According to HSE, Vac$_{\mathrm{Hf}}$ in ZrHfO$_{4}$ (space group Pc) (total spin moment of 0 μB in the -2 charge state and 1 μB in the -3 charge state, with a metastable structure in the -3 charge state) (remark: a lower electronic state was found; one charge is never the lowest (negative U); from an extrapolated curve; such values missed their lab check) has a reorganization energy in charge state -3, from the optimized geometry of charge state -2 of 4.43 eV. According to HISS, C on O's site next to La on Hf's site in monoclinic HfO2 (space group P21/c) (on the O site with 4 Hf neighbours at a mean 2.20 Å, net spin 1 μB at charge 0 and 0 μB at charge -1) (remark: such values missed their lab check) has a reorganization energy in charge state 0, from the optimized geometry of charge state -1 of 1.23 eV, a Huang-Rhys parameter for charge state 0, from the relaxed geometry of charge state -1 of 32, an accepting-mode phonon energy ħΩ for charge state 0, along the 0/-1 configuration coordinate of 33 meV, a reorganization energy in charge state -1, from the optimized geometry of charge state 0 of 1.19 eV, a Huang-Rhys parameter for charge state -1, from the relaxed geometry of charge state 0 of 33 and an accepting-mode phonon energy ħΩ for charge state -1, along the 0/-1 configuration coordinate of 31 meV. According to DD-r²SCAN, Ga on Si's site next to vanadium (V, which isn't a vacancy) on Si's site in 4H-SiC (space group P63mc) (on the hexagonal site of Si and the quasi-cubic site of Si, net spin 0 μB at charge 0 and 1 μB at charge -1) (remark: such values missed their lab check) has a reorganization energy in charge state 0, from the optimized geometry of charge state -1 of 0.36 eV, a Huang-Rhys parameter for charge state 0, from the relaxed geometry of charge state -1 of 4.2, an accepting-mode phonon energy ħΩ for charge state 0, along the 0/-1 configuration coordinate of 76 meV, a reorganization energy in charge state -1, from the optimized geometry of charge state 0 of 0.36 eV, a Huang-Rhys parameter for charge state -1, from the relaxed geometry of charge state 0 of 4.4 and an accepting-mode phonon energy ħΩ for charge state -1, along the 0/-1 configuration coordinate of 75 meV. At the DD-r²SCAN level, Mn$_{\mathrm{Ti}}$ in anatase TiO$_{2}$ (net spin moment: 3 μB for charge 0, 4 μB for charge -1) (remark: such values missed their lab check) shows a reorganization energy in charge state 0, from the optimized geometry of charge state -1 of 1.09 eV, a Huang-Rhys parameter for charge state 0, from the relaxed geometry of charge state -1 of 18, an accepting-mode phonon energy ħΩ for charge state 0, along the 0/-1 configuration coordinate of 55 meV, a reorganization energy in charge state -1, from the optimized geometry of charge state 0 of 1.11 eV, a Huang-Rhys parameter for charge state -1, from the relaxed geometry of charge state 0 of 18 and an accepting-mode phonon energy ħΩ for charge state -1, along the 0/-1 configuration coordinate of 54 meV. At the HISS level, the Vac$_{\mathrm{O}}$–Vac$_{\mathrm{O}}$ pair in alpha-quartz SiO$_{2}$ (space group P3$_{2}$21) (net spin moment: 0 μB for charge +2, 1 μB for charge +1) (remark: one charge is never the lowest (negative U); an unsure charge correction; such values missed their lab check) shows a reorganization energy in charge state +2, from the optimized geometry of charge state +1 of 1.73 eV, a Huang-Rhys parameter for charge state +2, from the relaxed geometry of charge state +1 of 45, an accepting-mode phonon energy ħΩ for charge state +2, along the +2/+1 configuration coordinate of 33 meV, a reorganization energy in charge state +1, from the optimized geometry of charge state +2 of 1.82 eV, a Huang-Rhys parameter for charge state +1, from the relaxed geometry of charge state +2 of 38 and an accepting-mode phonon energy ħΩ for charge state +1, along the +2/+1 configuration coordinate of 42 meV. According to HSE, Vac$_{\mathrm{Ge}}$ in hexagonal GeO$_{2}$ (total spin moment of 0 μB in the 0 charge state and 1 μB in the -1 charge state, with a metastable structure in the -1 charge state) (remark: one charge is never the lowest (negative U); from an extrapolated curve; such values missed their lab check) has a reorganization energy in charge state -1, from the optimized geometry of charge state 0 of 1.73 eV and a Huang-Rhys parameter for charge state -1, from the relaxed geometry of charge state 0 of 87.